Computed values

Crystal  Space group  Case  Theory  Remark  Result
Ir4SeO7  P1, No. 1  middle pair  r2SCAN+D3(BJ)  -  density of states within about 0.4 eV of the Fermi level 0.502 states/eV per atom
Ta3AlB8  P6/mmm, No. 191  -  DFT-r2SCAN  -  lattice constant a 3.047 Å; lattice constant c 13.43 Å
Ti2Ru3RhAl2  Pmm2  neutral Ru vacancy (next to 2 Al and 6 Ti), 32-atom cell  DFT-r2SCAN  -  density of states within about 0.4 eV of the Fermi level 0.379 states/eV per atom
ordered In0.375Ga0.625Se0.5S0.5  Pm, No. 6  atomically thin sheet, 1 layer thick  HISS  -  calculated smallest direct gap 3.057 eV; hole mass (harmonic mean over directions) 2.914 m_e
matlockite-type CaHCl  -  -  DFT (LDA)  -  calculated widest gap near the Fermi level 3.595 eV; calculated gap between filled and empty levels 3.595 eV
GeSiC  Cm, No. 8  -  DFT-r2SCAN  -  volume 14.2 Å³/atom
Ti5In6  Immm  neutral Ti vacancy (site 2 of 3), 33-atom cell  DFT-PBEsol  -  density of states within about 0.4 eV of the Fermi level 0.852 states/eV per atom
tetragonal double perovskite Sr2ZnWO6  -  -  HSE12s  -  calculated band gap 4.99 eV
BaSO4  Pnma, No. 62  (100) face, 4.4 Å thick  optB88-vdW  -  electron affinity 0.89 eV
ScPtAu  I4mm, No. 107  neutral Au on the Sc site, 27-atom supercell, elemental reference states  SG4  -  formation energy 2.62 eV
Sc3IrGa5  P-62m, No. 189  -  PET-MAD-S 1.6 (machine-learned potential)  -  formation energy -0.82 eV/atom
ordered In0.25Al0.75P0.5As0.5  R3m, No. 160  (11-20) face, 8.0 Å thick  HSE12+SOC  doubtful: it includes the strain energy of another functional's geometry  surface energy 0.80 J/m2
Y2AuCuSi2  P-6m2, No. 187  Pt incorporated on the Cu sublattice, sublattice concentration 1/4  DFT-r2SCAN  -  density of states within about 0.4 eV of the Fermi level 0.367 states/eV per atom
PdCu5  Cmmm  Zn substituting for Pd, 25% Zn  DFT-PBEsol  -  density of states within about 0.4 eV of the Fermi level 0.301 states/eV per atom
ZrPd7As2  Fmmm, No. 69  Au incorporated on the Pd sublattice (12-fold site), sublattice concentration 1/21  MVS  -  density of states within about 0.4 eV of the Fermi level 0.438 states/eV per atom
RbCrI3  C2/m, No. 12  (100) face, 13.6 Å thick  DFT-PBEsol  -  calculated band gap 0.00 eV
VSnSe4  -  sheet  rVV10  -  density of states within about 0.4 eV of the Fermi level 0.473 states/eV per atom; spin polarisation near the Fermi level 39.84 %; largest spin moment on one atom 1.156 μB
SiCN2  Pmn21, No. 31  -  DFT (LDA)  doubtful: it includes the strain energy of another functional's geometry  energy of mixing from CN and SiN in the Pnnm structure 245.3 meV/atom
Al3PAs2  C2, No. 5  -  DFT-HSE06  -  lattice constant a 12.55 Å; lattice constant b 5.609 Å; lattice constant c 7.941 Å; density 3.279 g/cm³; mean distance to the nearest neighbour 2.407 Å; β of the conventional cell 108.4 °
Zr2FePd9  P4/mmm  V substituting for Zr, 1 in 4  DFT-PBEsol  -  density of states within about 0.4 eV of the Fermi level 0.623 states/eV per atom; spin polarisation near the Fermi level -13.23 %; net spin moment of the cell 9.598 μB; largest spin moment on one atom 3.434 μB
BaAg2BiAs  P4/nmm, No. 129  Sr incorporated on the Ba sublattice, sublattice concentration 1/8  rev-vdW-DF2  -  density of states within about 0.4 eV of the Fermi level 0.268 states/eV per atom
SrLa2P  R3m, No. 160  (11-20) face, 4.1 Å thick  DFT-HSE06  doubtful: it includes the strain energy of another functional's geometry  surface energy 0.72 J/m2
Y4SiPTe2  P2/m, No. 10  In incorporated on the Si sublattice, sublattice concentration 1/4  SevenNet-l3i5 (machine-learned potential)  -  substitution energy 1.34 eV
Au4Ag  I4/mmm, No. 139  -  DFT-r2SCAN  -  density of states within about 0.4 eV of the Fermi level 0.246 states/eV per atom
Ag5In  P-62m, No. 189  -  DFT-HSE06  -  density of states within about 0.4 eV of the Fermi level 0.246 states/eV per atom
stannite-type Cu2HgGeS4  -  Se incorporated on the Cu sublattice, sublattice concentration 1/8  DFT-PBEsol  doubtful: a label or description may not fit the structure that was computed  mean distance from the doped site to its 4 nearest neighbours 2.626 Å
Ni6AuAg3In2  P3m1, No. 156  neutral interstitial Au, 36 atoms per supercell  HSE12s  -  density of states within about 0.4 eV of the Fermi level 0.437 states/eV per atom
CaBe2N2  I4/mcm, No. 140  (100) face, 5.5 Å thick  DFT-PBEsol  -  electron affinity 3.01 eV
CoCu  P4/nmm  -  DFT-PBEsol  -  lowest optical phonon at the zone centre (negative if imaginary) 146.8 cm⁻¹
Al6C3N2  R-3m, No. 166  vanadium incorporated on the Al sublattice (next to 1 N), sublattice concentration 1/24  r2SCAN+rVV10  doubtful: the moment doesn't fit the electron count, so bands are partly filled on this k-mesh  net spin moment of the cell 2.25 μB; largest spin moment on one atom 1.524 μB
ordered Mg0.25Cd0.75Se0.25Te0.75  Amm2, No. 38  Sb incorporated on the Se sublattice, sublattice concentration 1/4  DFT-HSE06  doubtful: it includes the strain energy of another functional's geometry  substitution energy 2.41 eV
Mg2Sc2Au2AgZn  P-4m2  -  DFT-HSE06  -  density of states within about 0.4 eV of the Fermi level 0.431 states/eV per atom